compound	symmetry	functional	result	measured
Cr1 F4 Na2	No. 14	r2SCAN+U	Cr local moment 3.09 μB	-
La1 Ni1 O3	No. 221	r2SCAN+U	Ni local moment 1.18 μB; O local moment -0.08 μB	-
Cs3U3NpS8	R-3m	r2SCAN+rVV10	U local moment 2.37 μB; Np local moment 3.59 μB	-
Ce6PuMg2	C2/m	DFT (r2SCAN)	Pu local moment -0.13 μB; Mg local moment 0.04 μB	-
Ir4 La2 Ni1 P3	No. 115	DFT (r2SCAN)	Ni local moment 0.47 μB	-
L10 FeNi	P4/mmm	DFT (r2SCAN)	Fe local moment 2.95 μB; Ni local moment 0.76 μB	Fe0.5Ni0.5 (alloy, Fm-3m): ordered moment 2.6 μB (for Fe, neutron diffraction and magnetometry), ordered moment 0.78 μB (single crystal, for Ni, 300 K, disordered, neutron scattering)
Fr2NaAmF6	Fm-3m	DFT (r2SCAN)	Am local moment 5.38 μB	-
Cu4 F5 O1	No. 31	DFT (r2SCAN)	O local moment 0.32 μB	-
Fe9 Ge2 Zn1	No. 139	DFT (r2SCAN)	Zn local moment -0.08 μB; Ge local moment -0.08 μB	-
Ni5 Pt4 Rh1	No. 123	DFT (r2SCAN)	Rh local moment 0.99 μB	-
Ti3Mn2Cu	P4/mmm	DFT (r2SCAN)	Mn local moment 2.65 μB; Cu local moment -0.04 μB	-
Cl6 Li1 Np1 Sn1	No. 163	r2SCAN+rVV10	Np local moment 3.68 μB	-
PbPu(BO3)2	R-3	DFT (r2SCAN)	Pu local moment 3.60 μB	-
Co9 Hf2 Zr1	No. 166	DFT (r2SCAN)	Hf local moment -0.32 μB; Zr local moment -0.38 μB	-
F6 K2 Re1	No. 136	DFT (r2SCAN)	Re local moment 1.49 μB	-
Cl4 Cs2 I2 Pa1	No. 139	r2SCAN+rVV10	Pa local moment 0.92 μB	-